Computed values

| Compound | Space group | Case | Theory | Remark | Result |
|---|---|---|---|---|---|
| slab model of the tetragonal HfO2 (001) surface (P42/nmc, free-standing, 6 cation layers) | - | planes indexed using lattice constants 3.6, 3.6, 5.2 Å, after adsorption of 2 HF on each face of the 25 Å² cell | HSE06 on r2SCAN+rVV10 geometries | not checked against measurements; the bare film is only metastable; it may have no barrier to the lower form; only metastable | [E(slab + n HF) − E(bare slab) − n E(HF)]/n -1.414 eV |
| Ir_1 on Al(110) | - | - | r2SCAN+rVV10 | the adatom is metastable, as it's lower once it enters or rearranges the surface | energy change upon incorporation by exchange with a surface atom -0.756 eV |
| EtOH adsorbed on GaAs(100)-(2×2), ending in As dimers with one H each | - | coverage 0.78 per nm², intact | r2SCAN+rVV10 | - | minimum nonbonded H(ads)···As(surf) distance 2.59 Å |
| initially bare α-Al2O3(0001), after replacing 7.3 O per nm² by S | - | reaction O(surface) + H2S(g) → S(surface) + H2O(g), cell area 1.37 nm² | HSE06//r2SCAN+rVV10 | not checked against measurements; a rebuilt layer, which a real surface needn't reach | average reaction energy from zero to this coverage 0.56 eV; avg. reaction energy, initial coverage 5.1 nm⁻², final coverage as stated 0.60 eV |
| wolfram | Im-3m | periodically ordered alloy containing 1 Zr_W per 16 W lattice sites, charge-neutral W15Zr cell with Pm-3m symmetry, uniaxial tensile loading along [100], all other stress components relaxed to zero | DFT (PBEsol) | - | σ_true at 1% tensile strain 4.18 GPa; σ_true at 2.5% tensile strain 9.92 GPa; σ_true at 5% tensile strain 17.4 GPa; σ_true at 7.5% tensile strain 23.0 GPa; σ_true at 10% tensile strain 26.5 GPa; σ_true at 12.5% tensile strain 28.4 GPa |
| short-circuited IrAl(001)/wz-Ga0.67Sc0.33N(0001)/IrAl(001) heterostructure with each electrode terminated by its Ir plane | - | 8 cation layers, ordered alloy with the minority cation in zigzag chains, CsCl-structure IrAl electrodes strained to the film's in-plane lattice, abrupt interfaces, single domain, layer 1 at the interface the polarization points away from | r2SCAN+rVV10 | not checked against measurements | out-of-plane polar offset Δz(cation–anion) at cation plane 7 0.58 Å; out-of-plane polar offset Δz(cation–anion) at cation plane 8 0.62 Å |
| amorphous Sc2O3 | - | one H2 molecule | transition-state theory on r2SCAN on r2SCAN+rVV10 geometries | not checked against measurements; a learned potential made the glass; for the intact gas, which may also react with the glass; uncertain by an order of magnitude or more; a real film may be far more permeable; in some cells the top is approximate, as no saddle converged, or a lower path may be missing | log10 permeability in mol/(m s Pa) at 25 °C (dilute-gas limit, median of 5 cells) -51.4; log10 permeability in mol/(m s Pa) at 200 °C (dilute-gas limit, median of 5 cells) -37.6; log10 permeability in mol/(m s Pa) at 400 °C (dilute-gas limit, median of 5 cells) -30.6 |
| a-InGaZnO (In:Ga:Zn = 1:1:2) | - | O atom (bonded to 2 Ga and 1 Zn; 2.65 Å from the defect) at an O vacancy with one H 3.1 Å away (charge -1; as H on metal; the missing O was bonded to 2 Ga and 1 Zn; the metals nearest to the vacant site are In at 1.8 Å, Zn at 2.1 Å, Ga at 2.7 Å, In at 3.0 Å and Ga at 3.1 Å) | LAK on r2SCAN geometries | such values missed their lab check; a learned potential made the glass; it may ionize in a larger cell; metals trap two of the electrons, and in HSE06 such forms are almost never as stable as charge +1 | electric quadrupole coupling constant C_Q of the O-17 nucleus -3.47 MHz |